Computed values

| formula | space group | case | method | work function [eV] |
|---|---|---|---|---|
| orthorhombic NiMg<sub>2</sub>La(001) surface | No. 63 | top layer Mg, then LaNi | DFT-r2SCAN | 3.34 |
| rhombohedral Zr<sub>5</sub>C<sub>3</sub>As<sub>2</sub>(0001) surface | No. 166 | top layer As, then Zr and C | DFT-r2SCAN | 4.98 |
| Bi6VO12 | R-3 | (01-12) surface, ending in O over Bi and O | DFT-r2SCAN | 4.90 |
| hexagonal AlTa<sub>3</sub>C<sub>2</sub>(10-10) surface | No. 194 | top layer half a plane of TaAl, then TaC | DFT-r2SCAN | 4.40 |
| A15 PtMo<sub>3</sub>(111) surface | No. 223 | top layer half a plane of Pt, then 3 Mo | DFT-r2SCAN | 4.32 |
| rhombohedral CuRh<sub>4</sub>Sc<sub>3</sub>(10-11) surface | No. 166 | top layer Cu, then Rh | DFT-r2SCAN | 4.24 |
| orthorhombic Sc<sub>3</sub>PN(130) surface | No. 63 | top layer P, then Sc | DFT-r2SCAN | 3.16 |
| orthorhombic Os<sub>2</sub>ThB<sub>2</sub>(001) surface | No. 70 | top layer Os, then ThB<sub>2</sub> | DFT-r2SCAN | 3.46 |